First-principles data

Task: estimate the GGA-PBE result for Ga2AsSb [Pmm2] (-1% biaxial strain parallel to (001)).
Answer: volume 26.6 Å³/atom

Q: What does GGA-PBEsol give for Ta2CaSrO6 [Imm2] (-1.2% biaxial strain parallel to (001))?
A: The density of states within about 0.2 eV of the Fermi level is 0.273 states/eV per atom, the energy relative to the unstrained cell is 3.285 meV/atom and the mean in-plane stress, positive in tension is -3.249 GPa.

Q: What does GGA-PBE give for AlScLa2O6 [P4/mmm]?
A: The calculated smallest direct gap is 2.937 eV.

Task: estimate the PW91 result for HfZrO4 [P-4m2] (P = 12 GPa) (remark: without LO-TO splitting).
Answer: highest zone-center phonon frequency 694 cm-1

Task: estimate the GGA-PBEsol result for Hf4CN3 [Cmmm] (uniaxial strain ∥ [010]: -0.75%).
Answer: volume 11.5 Å³/atom

Task: estimate the GGA-PBE result for ZnCdO2 [P3m1] (+2.4% biaxial strain parallel to (0001)).
Answer: energy relative to the unstrained cell 6.282 meV/atom and mean in-plane stress, positive in tension 2.979 GPa

Q: What does DFT-LDA give for Al3ScN4 [Pm-3m]?
A: The calculated smallest direct gap is 1.958 eV.

Q: What does GGA-PBEsol give for CrSr3N3 [P63/m] (uniaxial strain ∥ [1-100]: +3%, transverse dimensions constant)?
A: The density of states within about 0.4 eV of the Fermi level is 0.260 states/eV per atom.